Simulation summary

According to DFT (r2SCAN), Pd hopping between interstitial positions in theta-alumina (path: the lowest for long-range travel along one line, charge +2) (remark: not checked against measurements) has a migration energy of 1.03 eV.

According to DD-PBE0 on HSE06 geometries, a Pt-for-Ti substitution in antiferrodistortive strontium titanate (charge +1, spin 1/2, about C1 symmetry, nucleus: Sr with 12 O at 2.64 to 2.86 Å, 3.38 Å from the atom with the most spin) (remark: some of the distortion may be the host's own; the isotropic part lacks core polarization) has an isotropic hyperfine interaction constant A_iso for ⁸⁷Sr of -0.95 MHz and a b(⁸⁷Sr) (hyperfine convention A∥ = a + 2b) of -0.38 MHz.

At the HISS level, N on S's site in zinc-blende ZnS (F-43m) (net spin 1 μB at charge 0 and 0 μB at charge -1) (remark: one vibration describes it poorly; from an extrapolated curve; such barriers missed their lab check, and real ones can be far lower) shows a ΔE_b for hole capture, q = -1 (classical, from potential energy curves along the configuration coordinate) of 0.01 eV.

At the r²SCAN ΔSCF on r²SCAN+rVV10 geometries level, a C atom (in C5H5Mg; bonded to H, 2 C and Mg; one of 5 alike) of reacted MgCp2 (turned into C10H10ClMg (with Cl from the slab, on Cl and Si)) on Si0.5Ge0.5(100)-(2×1), with one Cl on each dimer atom (coverage 0.82 per nm²) (remark: not checked against measurements; one random arrangement of the alloy; other products may be lower) shows a ΔE_B(C 1s) relative to C bound to H, 2 C and Mg in the free Mg(C5H5)2 molecule of -0.62 eV, an initial-state contribution to the C 1s core-level shift relative to C bonded to H, 2 C and Mg in gaseous MgCp2 of 0.46 eV and a final-state part of the C 1s XPS binding-energy shift relative to C bonded to H, 2 C and Mg in isolated MgCp2 of -1.08 eV.

According to rev-vdW-DF2, the decomposition of surface-bound NH3 to surface-bound NH2 and H on Mo(321) with 7.2 coadsorbed Br atoms per nm² (1.11 nm² surface supercell) has a nitrogen-hydrogen distance in the activated complex (bond being broken) of 1.40 Å, an absolute value of the transition-state imaginary frequency, frozen slab of 1259 cm^-1, a net Bader charge on the adsorbate in the activated complex of -0.35 e and a change in forward activation energy on including zero-point energy of -0.19 eV.

According to r²SCAN+rVV10, GaMe3 adsorbed on bare amorphous HfO2 (molecular adsorption, coverage 0.84 nm⁻²) (remark: one small patch, and a learned potential made the glass) has a d_min(C_ads-Hf_surf) of 2.64 Å, a d_min(H_ads-Hf_surf) of 2.27 Å, a d_min(Ga_ads-O_surf) of 2.00 Å, a largest Ga-C bond length change, adsorbed minus free molecule of 0.107 Å and a largest C-H bond length change, adsorbed minus free molecule of 0.012 Å.

At the r²SCAN+rVV10 on rescaled rev-vdW-DF2 geometries level, subsurface Si_i beneath Al/Ru-terminated RuAl(110) (1.3 × 10¹⁴ Si atoms/cm², most stable position in the 2.15–4.3 Å depth range) (remark: the same calculation in rev-vdW-DF2 missed its lab check on pure metals; the slab may have a lower magnetic state; metastable, as a structure with a displaced host atom lies over 1 eV lower) shows an absorption energy (Si taken from solid Si, negative if exothermic) of 3.83 eV and an energy relative to the Si adatom of 4.99 eV.

At the PBEsol on rescaled r²SCAN geometries level, a free-standing 0.47 nm thick (110) film of HfSi2 (Cmcm) (8 atomic layers, both faces Si-terminated and cut 0.38 Å above the next Si layer, 300 K, current along [001]) (remark: not checked against measurements) shows a Sharvin conductance per unit width of 4.47 G₀/nm, a ballistic conductance per unit cross-sectional area of 0.736 ×10¹⁵ S/m², a (G_bal/A)/(G_bal/A)_bulk of 1.75 and a bulk-normalized conductivity (CRTA, same τ as bulk) of 1.33.

At the RPBE//rev-vdW-DF2 level, the reaction CH4* → CH3* + H* on Al-terminated γ-TiAl(110) precovered with 10.2 CH3 per nm² (1.37 nm² surface supercell) (remark: the layer has a lower arrangement that the search missed; the surface itself rearranges; counts from the reactant's rearranged layer; may include a further rebuilding of the surface) shows an apparent activation barrier, referenced to the gas-phase reactant of 3.04 eV and a ΔE_TS relative to the clean surface (gas-phase reference for both) of 1.24 eV.

According to r²SCAN+rVV10, a zero-bias junction of FE HfO2(001) (Pca2_1) with Zr-terminated ZrB2(0001) on both sides (8 cation planes thick, AlB2-type ZrB2 strained to fit the film, abrupt single-domain model, polarization counted from cubic fluorite, at the interface that the polarization points toward) (remark: not checked against measurements; the film reconstructed here) has an areal density of contacts between oxygen in the film and zirconium in the electrode of 22.9 per nm², a d_min(O_film–Zr_electrode) of 2.16 Å, an average length of interfacial contacts between O atoms of the film and Zr atoms of the electrode of 2.37 Å, an areal density of contacts between hafnium in the film and zirconium in the electrode of 28.0 per nm², a d_min(Hf_film–Zr_electrode) of 3.08 Å and an average length of interfacial contacts between Hf atoms of the film and Zr atoms of the electrode of 3.49 Å.

At the LAK on r²SCAN geometries level, c-SrTiO3:Sb (Pm-3m) with Sb_Ti on 12.5% of Ti sites, 2.1×10²¹ cm⁻³ (periodically repeated neutral dopants, lattice constants fixed at the undoped r2SCAN values, no SOC) (remark: not checked against measurements; forms that distort the whole host were lower) shows a doping-induced shift of the lowest VBM-derived level of -0.373 eV, a spectral weight w of the lowest-lying state split from the VB edge of 32 %, an energy of the second-lowest VBM-derived level in the doped crystal relative to the undoped VBM of -0.125 eV and a weight of the second-lowest split VBM level in the spectral function of 67 %.

According to r²SCAN+rVV10, MoO2Cl2 on rutile GeO2(110) with a fluorinated surface of 5.6 terminal and 5.6 bridging F per nm² (molecular adsorption, coverage 0.93 nm⁻²) (remark: at best metastable, as a reacted form is lower in r2SCAN+rVV10) has a substrate deformation energy E_def,sub of 0.01 eV, an energy cost of distorting the adsorbate from its free geometry to its adsorbed geometry of 0.03 eV, an adsorbate-surface interaction energy E_int at the adsorbed geometry of -0.54 eV, an E_ads,nl (nonlocal dispersion part of the adsorption energy) of -0.31 eV, a change in zero-point energy upon adsorption of 0.02 eV and an ω_max of the adsorbate (harmonic) of 1034 cm^-1.

According to hybrid DFT (HSE06), carbon on the oxygen site near the interface of a-SiO2 on a-InGaZnO4 (distance from interface 2 into the amorphous InGaZnO4: 2.2 Å) (remark: one site in one model; one charge is only metastable; includes a wider rearrangement of the stack; an unsure charge correction; this method missed its lab check) has an E_t − E_v (+4/+3), a-InGaZnO4 of 4.54 eV.

According to DFT (LDA), the AbC AbC-stacked PtSSe/HfS2 heterobilayer with PtSSe on top, ordered Se-Pt-S from the bottom (registry given bottom first, anions in caps, strained to a shared lattice constant a) (remark: not checked against measurements) has a VB edge position relative to E_vac on the upper side of -6.500 eV and a conduction band edge E_c relative to the vacuum level on the upper side of -6.111 eV.

According to transition-state theory with Eckart tunneling on r²SCAN-D4//ωB97X-D3(BJ), the ligand redistribution ReF6(g) + Al(CH3)2Cl(g) → ReClF5(g) + Al(CH3)2F(g) (remark: not checked against measurements; overstated, as the saddle lies below the reactants; strong spin-orbit coupling is left out) has a log10 k at 100 °C (high-pressure limit, k in cm³ molecule⁻¹ s⁻¹) of -14.8, a log10 k at 200 °C (high-pressure limit, k in cm³ molecule⁻¹ s⁻¹) of -14.9, a log10 k at 300 °C (high-pressure limit, k in cm³ molecule⁻¹ s⁻¹) of -15.0 and a log10 k at 400 °C (high-pressure limit, k in cm³ molecule⁻¹ s⁻¹) of -15.0.

According to RPBE//r²SCAN+rVV10, the reaction GeH4(g) + NH2* → NH(GeH3)* + H2(g) (exchange with a surface group; the two bonds swap partners) at a surface Al atom on otherwise H-terminated AlN(0001) (θ_H = 0.75 ML, neighbouring Al site occupied by H, cell area 1.00 nm²) (remark: not checked against measurements; a higher saddle may lie on the way; a lower path may exist; the surface rearranged as it relaxed) has an activation barrier from the adsorbed state of 3.20 eV, a ΔE_TS with reactants at infinite separation as reference of 2.95 eV and an activation energy of the reverse reaction starting from the adsorbed products of 2.44 eV.

According to r²SCAN on r²SCAN+rVV10 geometries, a C atom (in C8H22N2Si; bonded to N and 3 C; C-N 1.48 Å, C-C 1.53 Å) of reacted SiH2(NHtBu)2 (turned into C8H23N2Si (with H from the slab, on Ru)) on Ru(0001) with one fcc-bound H atom per top-layer Ru atom (at a coverage of 0.63/nm²) (remark: other products may be lower) has a Bader charge on C in the ground state of 0.43 e.

At the DFT (r2SCAN) level, a N-for-O substitution neighboring an Y vacancy in cubic yttrium oxide (Ia-3, cubic) (C1-symmetric defect with net charge -3) shows a ⟨d(N–Y)⟩ over 2 Y neighbors of the defect N of 2.226 Å and a net integrated spin magnetization of 1 μB.

At the DFT (r2SCAN) level, Ir on Si's site at the perfect 60° dislocation in Si (Fd-3m) (Burgers vector 1/2⟨110⟩, line along ⟨110⟩, glide plane (111), core structure: glide set, with a 5/7 ring and its core atoms paired along the line, one defect per 15.4 Å of line) (remark: not checked against measurements) shows a (0/-1) transition level above the bulk valence band maximum for the defect at the dislocation core of 0.30 eV, a charge transition level ε(+1/0) in the bulk, relative to the VBM of 0.45 eV and a charge transition level ε(0/-1) in the bulk, relative to the VBM of 0.76 eV.

At the rev-vdW-DF2//r²SCAN+rVV10 level, the reaction Hf* + 4 F* + 2 CH3CN(g) → Hf vacancy + HfF4(CH3CN)2(g) at a top Hf atom (originally bonded to 6 F) on HfF4(100) (1.52 nm² cell) (remark: not checked against measurements) shows an energy change of the overall reaction per etched atom of 1.51 eV.

According to transition-state theory on r²SCAN+rVV10 with PBEsol's prefactor, an isolated Co adatom on a pseudomorphic Cu monolayer on Rh(111) (remark: not checked against measurements; the slab's magnetism may be an artefact; the added element's arrangement is assumed; only a scale, as the barrier is under 3 kT) has a jump rate per path along the easiest diffusion direction at 25 °C of 3.6e+11 s⁻¹, a jump rate per path along the easiest diffusion direction at 100 °C of 5.5e+11 s⁻¹, a jump rate per path along the easiest diffusion direction at 250 °C of 8.8e+11 s⁻¹ and a jump rate per path along the easiest diffusion direction at 400 °C of 1.1e+12 s⁻¹.

According to r²SCAN molecular dynamics, a recoiling N atom in BN (hexagonal BN structure, bonded to 3 B, 192-atom cell at 0 K, at r2SCAN+rVV10's lattice, kicked about 3° off [11-20], 33° from pointing at a bonded neighbour, on a line that passes 0.1 Å from the N atom 2.5 Å ahead, one trajectory after a recoil of 32.6 eV) has a number of surviving B vacancies of 0.00, a number of surviving N vacancies of 1, a number of displaced atoms remaining (interstitial, off-site or antisite) of 2, a N_repl (same-species replacements) of 0.00 and a final PKA displacement of 2.6 Å.

According to rev-vdW-DF2//r²SCAN+rVV10, the reaction 1/2 I2(g) → I(surface) on initially bare Pt(111), after adsorbing 7.5 I per nm² (0.80 nm² cell) (remark: r2SCAN+rVV10 missed its lab check; a rebuilt layer, which a real surface needn't reach; r2SCAN+rVV10's magnetism here may be an artefact) has a mean ΔE_rxn from 5.0 nm⁻² up to this coverage of -0.55 eV.

According to ωB97M-V/C-PCM//B3LYP-D4, aqueous Nb-O scission with F⁻ as the etching species (NbO(OH)2-ONbO(OH)2 cluster for Nb2O5) (1 M etchant, 3 more waters treated explicitly, bond from the metal to the incoming group forms first) (remark: this method missed its lab check; rough, as its top isn't a saddle; the metal has fewer neighbors than in many solids, so may react far more easily than its film; the metal may hold too few waters; ωB97M-V's barriers on metals are below measured ones; forms with a further bridge, which can be much lower, were left out) has a Gibbs free energy barrier at 25 °C (largest rise from the reactants or any preceding minimum) of 55.8 kJ mol⁻¹ and a log10 of the per-bond transition state theory rate in s⁻¹ at 25 °C in 1 M etchant of 3.0.